Calculations on As incorporated on the Sb sublattice in Ti<sub>5</sub>CuSb<sub>3</sub> [P6<sub>3</sub>/mcm, hexagonal] (1 in 12) with r²SCAN+SOC yield a density of states N(E) averaged over approximately E<sub>F</sub> ± 0.4 eV of 0.675 states/eV per atom.
With r²SCAN+rVV10, we obtain for a neutral vacant As site (site 3 of 3) in Ga<sub>4</sub>Al<sub>2</sub>As<sub>3</sub>Sb<sub>3</sub> [P3m1, trigonal] (36-atom cell, from the pure elements) (remark: doubtful: it includes the strain energy of another functional's geometry) an E<sub>form</sub> of 4.3 eV.
With r2SCAN, we obtain for Ti incorporated on the Nb sublattice in NbW<sub>3</sub>Mo<sub>2</sub>C<sub>3</sub> [P3m1, trigonal] (1 in 4) a ΔE<sub>sub</sub> of -0.7 eV.
With r2SCAN, we obtain for the Ir<sub>2</sub>Co<sub>2</sub>NiAl<sub>5</sub> (110) surface [P2/m, monoclinic] (7.9 Å film) a WF of 4.4 eV.
With HSE06, we obtain for Sb substituting for Bi in Cs4Au2AsBi [Amm2] (1 in 4) a cell parameter a of 7.180 Å, a lattice constant b of 11.53 Å, a unit-cell parameter c of 7.973 Å, an average distance from the dopant site to its 2 nearest neighbors of 2.672 Å and a relative change in mean atomic volume of -0.622 %.
With HSE06, we obtain for Y3Fe4Ga4 [I-43m] a density of states N(E) averaged over approximately E<sub>F</sub> ± 0.4 eV of 0.516 states/eV per atom, a spin polarization around the Fermi energy of -19.72 % and a largest atomic spin magnetic moment of 2.818 Bohr magnetons.
Calculations on Nb incorporated on the Si sublattice (site 2 of 4) in silicon(IV) oxide [P1, triclinic] (5% Nb) with r2SCAN (remark: doubtful: differences from other cells or methods may come from unequal k-meshes, smearings or other settings) yield a largest atomic spin magnetic moment of 0.698 Bohr magnetons.
With HSE06, we obtain for neutral antisite Ti on the Si sublattice (7-fold site) in TiCoNi<sub>2</sub>Si<sub>2</sub> [P2<sub>1</sub>/m, monoclinic] (24-atom cell, from the pure elements) (remark: doubtful: it includes the strain energy of another functional's geometry) an E<sub>form</sub> of 1.1 eV.